acetone adsorbed on amorphous SiO2 with 2.1 OSiMe3 and 2.1 OH per nm² (coverage 0.69 per nm², reacted: C4H9O (with CH3 from the surface, on Si)) was studied in RPBE-D3//r2SCAN+rVV10 (remark: not checked against measurements; one small patch, and a learned potential made the glass; the surface is metastable, as it has a lower form; other products may be lower), where its reactive adsorption energy from the gas (negative if exothermic) equals -1.31 eV.